Calculated properties

orthorhombic Sc2 Te3 [Fddd] / TPSSh / computed E_g^dir: 0.557 eV
monoclinic Hf1 N4 Zn2 Zr1 [P2/m] / DFT-HSE06 / computed E_g: 2.42 eV
hexagonal O9 Pb1 Si4 [P-6c2] / GW (G0W0 from PBEsol) / computed E_g: 4.85 eV
trigonal Co4 Ni3 Pd3 [P3m1], +2% uniaxial strain along [11-20], other dimensions held / DFT-PBEsol / mean nearest-neighbour distance: 2.478 Å / shortest Co–neighbor distance in the first coordination shell: 2.409 Å / longest Co bond length in the first coordination shell: 2.633 Å
tetragonal Cu1 Ga1 Pd2 [P4/mmm] / DFT-PBEsol / B_0: 181 GPa
trigonal Co4 Fe3 Ge2 [P-3m1] / DFT-HSE06 (remark: doubtful) / E_f: -0.31 eV atom⁻¹
tetragonal I1 Li1 O2 [P42/ncm] / PBEsol+D3 / B_0: 55 GPa
rhombohedral Pt3 Se5 Te1 [R3] / LAK (remark: doubtful: it includes the strain energy of another functional's geometry) / E_f: -0.38 eV atom⁻¹
monoclinic Ba1 C1 F1 [C2/m] / DFT-PBEsol / E_f: -1.85 eV atom⁻¹
orthorhombic Nb2 Ni1 V1 [Ama2], +1.6% uniaxial strain along [010] / DFT-r2SCAN / average volume per atom: 15.1 Å³/atom
monoclinic O8 Pb1 S2 [C2/m] / TASK / CBM effective mass: 1.33 m_e
C4Br4S3 [P-1], +1.5% biaxial strain in the (010) plane, other dimensions held / r²SCAN+D3(BJ)-ATM / total energy per atom referenced to zero strain: 0.695 meV per atom / average in-plane normal stress (+ tensile, − compressive): 0.278 GPa